Computed values

- CH3N(CH2)NH2 on the (0001) surface of cobalt: rev-vdW-DF2 net charge of the adsorbed species by Bader analysis -0.24 e, adsorption-induced work function change at a coverage of one adsorbate per 0.85 nm² -1.66 eV, largest harmonic frequency of the adsorbed species 3346 cm^-1
- NH3 adsorbed on a free monolayer of MoS2, with one top S in 16 missing, coverage 0.72 per nm², intact: r²SCAN+rVV10 net charge of the adsorbed species by Bader partitioning 0.09 e, adsorbate-induced shift of the vacuum level -0.40 eV
- trifluoroacetylacetone (enol) adsorbed on bare anatase TiO2(101), molecular adsorption, coverage 0.86 nm⁻²: r²SCAN+rVV10 net charge of the adsorbed species by Bader partitioning 0.05 e, adsorbate-induced shift of the vacuum level -0.71 eV
- SiMe3F adsorbed on Ru(0001), with a quarter layer of O in hcp hollows (2×2), coverage 0.99 per nm², intact: r²SCAN+rVV10 net charge of the adsorbed species by Bader partitioning 0.01 e, work function change upon adsorption -1.04 eV
- iPrCpH adsorbed on α-cristobalite SiO2(101) with 4.9 single silanols per nm², coverage 0.61 per nm², intact: r²SCAN+rVV10 net charge of the adsorbed species by Bader partitioning 0.07 e, adsorbate-induced shift of the vacuum level -0.23 eV
- CH3CH(CH3)NCHCH on Si-terminated NiSi2(111): rev-vdW-DF2 net charge of the adsorbed species by Bader analysis -1.37 e, adsorption-induced work function change at a coverage of one adsorbate per 1.15 nm² -0.55 eV, largest harmonic frequency of the adsorbed species 3038 cm^-1
- Ti(HCl)(NH2)CpCl2 adsorbed on N/Ti-terminated TiN(100): rev-vdW-DF2 (remark: some starts fell apart, so it may be short-lived) net charge of the adsorbed species by Bader analysis -0.74 e, adsorption-induced work function change at a coverage of one adsorbate per 1.34 nm² 0.01 eV, largest harmonic frequency of the adsorbed species 3402 cm^-1
- surface-bound WI2 on silicon-terminated tetragonal WSi2(112): rev-vdW-DF2 (remark: some starts fell apart, so it may be short-lived) net charge of the adsorbed species by Bader analysis -0.53 e, adsorption-induced work function change at a coverage of one adsorbate per 1.24 nm² 0.03 eV, largest harmonic frequency of the adsorbed species 187 cm^-1
- GaMe3 adsorbed on Si0.5Ge0.5(100)-(2×1), with one Cl on each dimer atom, molecular adsorption, coverage 0.82 nm⁻²: r²SCAN+rVV10 (remark: one random arrangement of the alloy; at best metastable, as a reacted form is lower in r2SCAN+rVV10) net charge of the adsorbed species by Bader partitioning 0.00 e, adsorbate-induced shift of the vacuum level 0.12 eV
- SiHI2 on Si-terminated HfSi(210) (b < c < a setting): rev-vdW-DF2 (remark: an adsorbate has partly split) net charge of the adsorbed species by Bader analysis -0.83 e, adsorption-induced work function change at a coverage of one adsorbate per 1.07 nm² 0.40 eV, largest harmonic frequency of the adsorbed species 1562 cm^-1
- AsH3 on clean C54-TiSi2(001), molecular adsorption, coverage 0.64 nm⁻²: r²SCAN+rVV10 (remark: the thin slab distorts; the surface is metastable, as it has a lower form; at best metastable, as a reacted form is lower in r2SCAN+rVV10) net charge of the adsorbed species by Bader partitioning -0.03 e, work function change upon adsorption -0.26 eV
- CH3C(C)CH2 on Al-terminated RuAl(100): rev-vdW-DF2 net charge of the adsorbed species by Bader analysis -2.05 e, adsorption-induced work function change at a coverage of one adsorbate per 1.07 nm² 0.17 eV, largest harmonic frequency of the adsorbed species 3011 cm^-1
- Ru(EtCp)2 adsorbed on bare Ir(111), molecular adsorption, coverage 0.98 nm⁻²: r²SCAN+rVV10 (remark: partly dissociated, with a bond stretched by over 18%; at best metastable, as a reacted form is lower in r2SCAN+rVV10) net charge of the adsorbed species by Bader partitioning 0.31 e, work function change upon adsorption -2.25 eV
- CF2 on the (110) surface of tungsten: rev-vdW-DF2 (remark: some starts fell apart, so it may be short-lived) net charge of the adsorbed species by Bader analysis -0.90 e, adsorption-induced work function change at a coverage of one adsorbate per 1.14 nm² 0.05 eV, largest harmonic frequency of the adsorbed species 862 cm^-1
- atomic Cl adsorbed on Si-terminated tetragonal MoSi2(112) precovered with 3.2 Cl per nm², A = 1.24 nm²: rev-vdW-DF2 net charge of the adsorbed species by Bader analysis -0.72 e, adsorption-induced work function change 0.18 eV, largest harmonic frequency of the adsorbed species 325 cm^-1
- Al(CH3CH(CH2)CH3)3I adsorbed on Al-terminated θ-CuAl2(001): rev-vdW-DF2 net charge of the adsorbed species by Bader analysis -0.88 e, adsorption-induced work function change at a coverage of one adsorbate per 1.83 nm² 0.25 eV, largest harmonic frequency of the adsorbed species 3000 cm^-1
- ZrCl4 adsorbed on a β-Si3N4(0001) surface terminated with 6.0 NH2 nm⁻² and 6.0 NH nm⁻², molecular adsorption, coverage 0.67 nm⁻²: r²SCAN+rVV10 net charge of the adsorbed species by Bader partitioning -0.11 e, adsorbate-induced shift of the vacuum level 1.30 eV
- CO adsorbed on a freestanding graphene sheet, molecular adsorption, coverage 0.77 nm⁻²: r²SCAN+rVV10 net charge of the adsorbed species by Bader partitioning -0.01 e, work function change upon adsorption 0.02 eV
- BCl3 on OH/H-terminated Ge(100)-(2×1), one of each per dimer, with the OH groups all on one side of the dimer row, molecular adsorption, coverage 0.78 nm⁻²: r²SCAN+rVV10 (remark: at best metastable, as a reacted form is lower in r2SCAN+rVV10) net charge of the adsorbed species by Bader partitioning -0.02 e, adsorbate-induced shift of the vacuum level 0.74 eV
- AlHMe2 adsorbed on bare CoSi2(111), ending in a Si-Co-Si trilayer, molecular adsorption, coverage 0.91 nm⁻²: r²SCAN+rVV10 (remark: at best metastable, as a reacted form is lower in r2SCAN+rVV10) net charge of the adsorbed species by Bader partitioning -0.03 e, work function change upon adsorption 0.09 eV
- CH2CHC on Si-terminated TiSi(210) (b < c < a setting): rev-vdW-DF2 net charge of the adsorbed species by Bader analysis -1.47 e, adsorption-induced work function change at a coverage of one adsorbate per 0.97 nm² -0.11 eV, largest harmonic frequency of the adsorbed species 3124 cm^-1
- H2S on fluorinated monoclinic HfO2(-111) with 18.3 F/nm², molecular adsorption, coverage 0.76 nm⁻²: r²SCAN+rVV10 (remark: the surface is metastable, as it has a lower form; a bond of the surface opens) net charge of the adsorbed species by Bader partitioning 0.13 e, adsorbate-induced shift of the vacuum level -0.27 eV
- CH2CC adsorbed on CoAl(110) exposing both Al and Co atoms: rev-vdW-DF2 net charge of the adsorbed species by Bader analysis -0.96 e, adsorption-induced work function change at a coverage of one adsorbate per 0.91 nm² -0.27 eV, largest harmonic frequency of the adsorbed species 3124 cm^-1
- H adsorbed on the Rh(111) surface with 1.9 preadsorbed EtCp ligands per nm², A = 1.57 nm²: rev-vdW-DF2 net charge of the adsorbed species by Bader analysis -0.18 e, adsorption-induced work function change 0.01 eV, largest harmonic frequency of the adsorbed species 1116 cm^-1